Simulation summary

Rb(HNO₃)₂(NO₃) (P1) was studied in r²SCAN+rVV10, where its G equals 5 GPa and its Young's modulus (Y) equals 13 GPa.
Within r2SCAN, La₆Rh₅ (P-31c) is found to have a G of 20 GPa and a Young's modulus (Y) of 55 GPa.
Within r2SCAN, Zr3AuGa (Pmc21) is found to have a G of 34 GPa and a Young's modulus (Y) of 93 GPa.
Within r2SCAN, Hf₃B₄N (P6₃/mmc) is found to have a G of 222 GPa and a Young's modulus (Y) of 520 GPa.
Within r2SCAN, KNb2Ni8Bi2 (I4/mmm) is found to have a G of 40 GPa and a Young's modulus (Y) of 102 GPa.
CsRbLiPO4 (Pnma) was studied in r2SCAN, where its G equals 15 GPa and its Young's modulus (Y) equals 39 GPa.
RhNbO₄ (I4₁md) was studied in r2SCAN, where its G equals 89 GPa and its Young's modulus (Y) equals 238 GPa.
Within r2SCAN, MnInCrS₄ (Imma) is found to have a G of 33 GPa and a Young's modulus (Y) of 87 GPa.
Within r2SCAN, strontium hafnate (Pnma) is found to have a G of 97 GPa and a Young's modulus (Y) of 243 GPa. In experiments on it, the shear modulus is 87.9 GPa (orthorhombic perovskite, ceramic, 298 K, 91% dense, ultrasonic pulse-echo) and the Young's modulus is 220 GPa (perovskite, polycrystal, 91% dense).
Within r2SCAN, Pt₅Hg₄Bi₄ (R-3m) is found to have a G of 21 GPa and a Young's modulus (Y) of 60 GPa.
Within r2SCAN, Li₃B₃Te₂O₁₂ (Ia-3d) is found to have a G of 97 GPa and a Young's modulus (Y) of 246 GPa.
Within r²SCAN+rVV10, KSr7Bi3Te3 (R3) is found to have a G of 19 GPa and a Young's modulus (Y) of 48 GPa.